PBEsol ΔSCF on r2SCAN+rVV10 geometries predicts that a C atom (bonded to 2 H, O and C) of intact adsorbed EtOH on hydroxylated monoclinic ZrO2(-111), with 4.5 bridging OH per nm² (coverage 0.75 per nm²) (remark: not checked against measurements; a bond of the surface opens) has a core-level C 1s binding-energy shift (relative to C bonded to 2 H, O and C in gaseous EtOH) of -1.17 eV.